Compound	Symmetry	System	Theory	Remark	Result
oxygen vacancy (V_O) in amorphous gallium tin oxide with Ga:Sn = 1:1	-	3 sites averaged, 2 Ga and 1 Sn around the O site	HSE06	a learned potential made the glass; not checked against measurements; the RPA puts such levels lower in energy; some of its traps are shallow in r2SCAN, and may ionise in a larger cell; at some sites another trap is over 1 eV lower	(+2/0) charge transition level below the CBM -0.35 eV; (+2/0) charge transition level below the conduction band minimum, after any downhill hop in each charge state -0.62 eV; E_CBM − E(+2/0) with both charge states at the same site -0.22 eV
Cl-terminated Si(100)-(2×1), one Cl per dimer atom	-	etch step (*Si)2(*SiCl)SnCl + Cl(g) → Sn-Cl-Si, with the radical bridging the two atoms whose bond has parted (Cl• breaking the Sn-Si back bond, from the Sn side; Sn in place of the reacting Si atom), surface area of 1.18 nm² per cell	r2SCAN+rVV10	its electronic state is in doubt; other bonds change too; the saddle may be that of another motion	zero-point correction to the activation barrier (from an intermediate) -0.01 eV
o-HfO2 (Pca2₁, polar) with 3.12% of O sites vacant and uncompensated	-	(111) film, 0% biaxial strain, Hf32O62 supercell, uniform switching with polar and spacer layers exchanging roles	HSE06 on r2SCAN+rVV10 geometries	not checked against measurements; may be too low, as this method's own top may lie elsewhere; another path to the same state is lower	ferroelectric switching energy barrier 68.6 meV per formula unit
N vacancy near the interface of SiO2 on Si3N4 (model 2)	-	6.3 Å deep in the a-Si3N4 layer measured from interface 2, bonded to 3 Si	TASK	one site in one model; its rebonding leaves an atom further out short of a bond; the same calculation in HSE06 missed its lab check	effective correlation energy U (negative for negative-U behavior), charge state +2 1.10 eV
wurtzite GaN	P63mc	Sc on Ga's site next to a vacancy of N, charge +2, spin 1/2, about Cs symmetry, nucleus: Ga with 4 N at 1.92 to 1.98 Å, 6.35 Å from the atom with the most spin, mean of 2 alike	HSE06	-	e²qQ/h for ⁶⁹Ga 13.4 MHz; electric field gradient asymmetry parameter 0.56; Voronoi spin population of the atom 0.003 electrons; integrated s spin density inside the atomic PAW sphere 0.001 electrons; p-orbital spin population in the atom's PAW sphere 0.002 electrons; d-orbital spin population in the atom's PAW sphere 0.001 electrons
Ba- and Ta-codoped o-HfO2 (Pca2₁), Ba at 6.25% and Ta at 12.5% of the cation sublattice	-	cell relaxed to zero stress, single Hf26Ta4Ba2O64 SQS, lowest-energy polarization inversion path found with no imposed uniformity, 32 f.u.	r2SCAN+rVV10	not checked against measurements	ferroelectric switching energy barrier 24.5 meV per formula unit
densified a-SiO2	-	one HF molecule, at one cell's bottleneck, in a ring of 9 Si and 9 O atoms, centred 1.9 Å from the nearest atom of the undisturbed glass, closest contact H to O 1.55 Å	r2SCAN+rVV10	not checked against measurements; the glass is a bond-switching model; a lower path may be missing	Ea for permeation (highest transition state on the easiest route through the glass vs. the free gas) 0.53 eV; energy barrier for diffusion along the easiest path through the glass (highest point minus lowest-energy site) 0.99 eV; ZPE correction to the permeation barrier 0.09 eV
(10-10)-oriented AlN whose outermost Al atoms each carry one NH2 and whose outermost N atoms each carry one H	-	C atom (in C5H7O2, which has no bond to the surface; bonded to 3 H and C; one of 2 alike) of reacted acetylacetone (enol) (split into C5H7O2 (with no bond to the surface) and H (on N)), coverage = 1.08/nm2	PBEsol ΔSCF on r2SCAN+rVV10 geometries	its lab check passed, but had no case like this; other products may be lower	EB(C 1s) (adsorbate-free surface E_vac = 0, calibrated to one experimental line) 289.22 eV
ordered Hf0.5Zr0.5O2	Pc, no. 7	H_i–Sc_Hf center, M_tot = 0 μ_B at q = 0, M_tot = 1 μ_B at q = -1	HISS	one charge is never the lowest (negative U); the host also self-traps holes; such values missed their lab check	PL FWHM (0 K, hole capture, initial charge -1) 0.63 eV
α-Al2O3	R-3c	C on O's site next to Zn on Al's site, charge 0, spin 1/2, about C1 symmetry, nucleus: Al with 5 O at 1.80 to 2.03 Å and 1 C at 2.00 Å, 2.0 Å from the atom with the most spin	DD-PBE0 on HSE06 geometries	this charge is never the stable one; the isotropic part lacks core polarization	²⁷Al Fermi contact coupling A_iso 18.4 MHz; ²⁷Al anisotropic hyperfine constant b (A∥ = a + 2b) 5.74 MHz
a-In–Ga–Zn–O with cation ratio In:Ga:Zn = 3:1:2	-	Ga atom (neighbours O at 1.85, 1.94, 1.97, 1.99 and 2.04 Å; nearest metal Ga at 2.84 Å; 4.25 Å from the defect) at an O vacancy with one H 3.6 Å away (charge 0; as H on metal; the missing O was bonded to 3 In and 1 Ga; the metals nearest to the vacant site are Zn at 1.7 Å, Ga at 1.8 Å, In at 2.5 Å, Zn at 2.9 Å and Zn at 3.5 Å)	HSE06 on r2SCAN geometries	not checked against measurements; a learned potential made the glass; this method's Ga and In couplings were 30 to 70% too small in two measured radicals; the isotropic part lacks core polarization; this form is never the stable one in HSE06	⁶⁹Ga isotropic hyperfine coupling constant 45.7 MHz; ⁶⁹Ga principal hyperfine coupling (smallest in magnitude) 43.9 MHz; ⁶⁹Ga HFC tensor principal value of intermediate magnitude 44.3 MHz; ⁶⁹Ga hyperfine coupling Azz (largest-magnitude principal value) 49.0 MHz
hydroxylated monoclinic HfO2(-111), with 2.3 terminal OH, 2.3 bridging OH and 2.3 H2O per nm²	-	surface Hf atom (bonded to 7 O; 2.0 Å below the adsorbate-free surface's top heavy atom) beside reacted HCl (split into Cl (on Hf) and H (on O)), coverage 0.76 per nm²	r2SCAN ΔSCF on r2SCAN+rVV10 geometries	its lab check passed, but had no case like this; other products may be lower; less sure for a transition metal in a compound	XPS chemical shift of Hf 4f7/2 from the substrate component 0.25 eV; initial-state contribution to the Hf 4f7/2 core-level shift relative to the substrate peak 0.10 eV; Hf 4f7/2 final-state shift vs. the substrate line 0.15 eV
solid Hf(C17H29)(C7H7) (C17H29 has SMILES CC(C)(C)c1cc(C(C)(C)C)[c-](C(C)(C)C)c1, C7H7 has SMILES C1=CC=C[CH-]C=C1)	-	hypothetical molecular crystal isostructural with its zirconium counterpart, space group P21/c, 4 formula units per primitive cell	rev-vdW-DF2	-	⟨Hf–C⟩ 2.388 angstrom; closest intermolecular H···H contact 2.04 angstrom; closest intermolecular C···C contact 3.31 angstrom; shortest intermolecular d(C···H) 2.84 angstrom
amorphous In-Ga-Zn oxide (In:Ga:Zn = 1:3:2)	-	O atom (bonded to 2 Ga and 1 Zn; 2.87 Å from the defect) at an O vacancy (charge 0; the missing O was bonded to 2 Ga and 2 Zn; nearest metals Zn at 1.5 Å, Ga at 1.5 Å, Zn at 2.3 Å, Ga at 2.3 Å and Ga at 3.5 Å)	r2SCAN	such values missed their lab check; a learned potential made the glass	C_Q(¹⁷O) 4.59 MHz; quadrupolar asymmetry parameter ηQ 0.73
Si2H6 adsorbed on hydroxylated bixbyite In2O3(111), with 3.4 bridging OH per nm²	-	coverage 0.56 per nm², intact	r2SCAN+rVV10	at best metastable, as a reacted form is lower in r2SCAN+rVV10; a bond of the surface opens; some Bader basins are ill defined	net charge of the adsorbed species by Bader partitioning 0.18 e
InSb (110) surface, otherwise clean	-	reaction CH3* + H* → CH4(g) (recombinative desorption) at two bonded surface atoms (In-CH3 and Sb-H), A = 1.80 nm² per surface cell	transition-state theory on RPBE//r2SCAN+rVV10	r2SCAN+rVV10 missed its lab check on barriers	log10 of the rate constant in s⁻¹ at 300 °C 1.9; log10 of the rate constant in s⁻¹ at 400 °C 3.5; log10 of the rate constant in s⁻¹ at 500 °C 4.7
Y2O3(111) (bixbyite, Ia-3, fluorinated surface, 3.1 F/nm²)	-	reaction Y(NMe2)3* → Y vacancy + Y(NMe2)3(g) at a top Y atom (originally bonded to 3 O and 3 F), surface area of 1.94 nm² per cell	HSE06-D3(BJ)//r2SCAN+rVV10	not checked against measurements; a state may be metastable	energy change on desorption of the etch product 6.63 eV
wurtzite AlN with Mg on 25% of the cation sites and W on 8.33% of the cation sites	-	stress-free, one quasi-random Al32Mg12W4N48 cell, uniform polarization reversal through the layered hexagonal structure	HSE06 on r2SCAN+rVV10 geometries	not checked against measurements; an electronic state is unsure; a structure has almost no gap, so the k-mesh may be too coarse	ferroelectric switching energy barrier 113.0 meV per formula unit
Hf0.25Zr0.75O2:Al (Pca2₁, 6.25% cation-site substitution, 1.56% of O sites vacant for charge balance)	-	all stresses relaxed to zero, one SQS model Zr23Hf7Al2O63, homogeneous (not domain-wall) switching with polar and spacer layers swapped	r2SCAN+rVV10	-	mean anion travel with respect to the cation sublattice 0.431 angstrom; average effective charge carried by an anion during switching -1.97 e
bare (0001) face of beta-Si3N4	-	Si atom (in C6H17N2Si; bonded to 2 C and 2 N, and to N of the surface) of reacted SiMe2(NMe2)2 (split into C6H17N2Si (on N and Si) and H (on N)), coverage = 0.67/nm2	PBEsol ΔSCF on r2SCAN+rVV10 geometries	its lab check passed, but had no case like this; the surface is metastable, as it has a lower form; other products may be lower	EB(Si 2p3/2) (adsorbate-free surface E_vac = 0, calibrated to one experimental line) 107.51 eV; XPS chemical shift of Si 2p3/2 from the substrate component 0.79 eV
epitaxial Al0.25Ga0.75N on GaN(0001) with no misfit strain relaxation	-	Ga atom (bonded to 3 N at 1.93 to 1.94 Å; 2.0 Å from the defect's centre; 1.0 Å into the GaN from the interface at the Ga face (0001) of GaN) at an N vacancy (charge +1; 1.6 Å into the GaN from the interface at the Ga face (0001) of GaN) in a stack	PBEsol ΔSCF on HSE06 geometries	atoms' shifts narrowly missed their lab check; one small model of the interface; the alloy is an ordered stand-in	Ga 2p core-level shift relative to the mean binding energy inside defect-free GaN 0.56 eV; initial-state contribution to the Ga 2p core-level shift relative to the mean line position inside defect-free GaN 0.96 eV; Ga 2p core-level shift due to final-state screening, measured from the interior average of the GaN with the defect absent -0.40 eV
hafnium(III) nitride	Fm-3m, no. 225	one Br atom captured by the Hf monovacancy, Br adjacent to 6 N and 4 Hf	PBEsol on rescaled r2SCAN geometries	not checked against measurements; the small cell strains the interstitial, raising its energy	binding energy of interstitial bromine to the vacancy excluding ZPE (positive for attraction) 5.27 eV; Eb(Br–vacancy) for interstitial Br (positive = bound, incl. r²SCAN ZPE) 5.28 eV
chlorine substituting for oxygen in amorphous indium zinc oxide with In:Zn = 1:2	-	O site, pre-defect bonds 1.96/2.03 Å to Zn and 2.06/2.46 Å to In, EF = EC, vs. ½Cl2 and ½O2	HSE06	a learned potential made the glass; not checked against measurements; one site in one model; includes a lasting rearrangement of the glass	energy required to form the defect in charge state +1 0.88 eV
a-In–Ga–Zn–O with cation ratio In:Ga:Zn = 1:4:1	-	O atom (bonded to 2 In, 1 Ga and 1 Zn; 3.42 Å from the defect) at an O vacancy (charge 0; the missing O was bonded to 2 Ga; nearest metals Ga at 1.7 Å, Ga at 1.7 Å, Zn at 2.7 Å, Ga at 2.9 Å and Zn at 3.1 Å)	r2SCAN	not checked against measurements; a learned potential made the glass; with the core hole its sign may differ	initial-state oxygen 1s core-electron binding energy minus its mean value in the film without defects -0.27 eV; O 1s binding energy shift without final-state effects, relative to the same atom in the absence of the defect 0.11 eV